DFT results

formula	system	functional	remark	NQCC C_Q for ¹⁷O [MHz]
amorphous InGaZnO4 quenched at 3 K/ps	O atom (bonded to 3 In and 1 Ga; 3.23 Å from the defect) at an O vacancy (charge 0; the missing O was bonded to 2 In and 1 Ga; nearest metals Ga at 1.6 Å, In at 1.8 Å, In at 2.4 Å, Ga at 3.3 Å and Zn at 3.4 Å)	HSE06 on r2SCAN geometries	such values missed their lab check; a learned potential made the glass	4.34